DFT results

compound & symmetry & case & functional & result \\
\hline
YSnVS5 & P21/m & - & r2SCAN+rVV10 & E_form -1.29 eV/atom \\
Nb3As4 (niobium arsenide) & C2/m & - & r2SCAN+rVV10 & V/N 17.6 Å3/atom \\
InGaO2 (indium gallium oxide) & Amm2 & - & r2SCAN+rVV10 & magnetic moment per atom 0.00 μB/atom \\
ThFe2GaC (thorium iron gallium carbide) & Cmcm & double counting: fixed, bands: pbesol, kelvin: 600 & PBEsol+DMFT at 600 K with a fixed double counting, paramagnetic & PM-state E_gap (DMFT) 0.0 eV; m*/m_DFT from DMFT 2.70; coefficient of the T-linear electronic heat capacity per formula unit in DMFT 58.7 mJ/(mol K²); maximum single-axis long-lived local moment of the paramagnetic phase from DMFT 1.20 Bohr magnetons; largest DMFT instantaneous on-site magnetic moment (z component) 2.09 Bohr magnetons \\
EuYBiAuO6 & P1 & - & r2SCAN & ρ_calc 8.55 g/cc; cohesive energy of the solid 5.06 eV/atom \\
intermetallic Nb12Mn3Fe & Fm-3 & - & PBEsol & calculated band gap 0.00 eV \\
cubic zirconium oxide sulfide & - & - & r2SCAN+rVV10 & E_form -2.84 eV/atom \\
Fe2MoO6 (iron molybdenum oxide) & P6_3/mmc & - & r2SCAN+U & max. atomic moment 3.82 Bohr magnetons; magnetic polarization J 0.00 T; energy advantage of parallel spin alignment over the best alternative arrangement -198 meV per magnetic atom \\
Heusler ScPt2Sn(111) & - & - & r2SCAN & surface energy per unit area 1.03 J/m2 \\
Y5C2As4 & C2/m & - & r2SCAN+rVV10 & calculated band gap 0.00 eV \\
GaB (gallium boride) & P-3 & NM calculation & r2SCAN & calculated band gap 0.00 eV \\
LiAl2H7 & C2/c & (100) surface & r2SCAN & surface energy per unit area 0.47 J/m2 \\
SrZnTe2 & Cc & - & r2SCAN & E_form -1.27 eV/atom \\
Ti2WO6 & P2/m & - & r2SCAN+U & calculated smallest valence-to-conduction band separation at the same k-point 0.64 eV \\
LiSiBO4 & R3 & - & evGW0 & calculated band gap 10.15 eV \\
Cu3AlP2 (copper aluminum phosphide) & R3m & - & r2SCAN+rVV10 & V/N 15.4 Å3/atom \\